Computed values

CdAgCsTe2 [I-4m2, no. 119] was studied in GGA-PBEsol (remark: doubtful), where its static k value equals 13.
A sodium substitutional on calcium in Sn3AlCa4 [C2/c, no. 15] (on 1 of 16 sublattice sites) was studied in r²SCAN, where its lattice constant a equals 13.56 Å, its b equals 12.16 Å, its lattice constant c equals 5.971 Å, its mean distance between the dopant and its 15 nearest neighbours equals 3.588 Å and its ΔV/V (per-atom volumes) equals -0.259 %.
Neutral interstitial hydrogen in RbO8 [P4/mmm, no. 123] (in the oxygen-rich limit, using a cell of 36 atoms) was studied in r2SCAN+D4 (remark: doubtful: a missing or small moment may come from starting with too little spin, or none), where its formation energy E_f equals 2.7 eV.
the (100) CsHO surface [Pnma, no. 62] (thickness t = 8.8 Å) was studied in HSE06, where its slab thickness d between the centres of the outermost atoms equals 8.307 Å and its shortest interatomic distance equals 0.960 Å.
Within r²SCAN, a scandium substitutional on tantalum (site 3 of 3) in W3Ta5 [P4/mmm, no. 123] (on 1 of 20 sublattice sites) is found to have an average DOS within approximately ±0.4 eV of the Fermi level of 0.932 states/eV per atom.
Within LDA, the (001) Sc3Se2S surface [Immm, no. 71] (thickness t = 22.8 Å) is found to have a computed Eg of 0.0 eV.
Within GGA-PBEsol, MgZn5STe2Se3 [Pm] is found to have a directionally averaged hole effective mass (harmonic mean) of 0.239 m_e and a mixing energy relative to MgZn5SSe5 and MgZn5STe5 in the Pm structure of 1.997 meV/atom.
A lutetium substitutional on yttrium in ScY4Se4 [I4/m, no. 87] (on 1 of 16 sublattice sites) was studied in HSE06, where its average DOS within approximately ±0.4 eV of the Fermi level equals 0.535 states/eV per atom.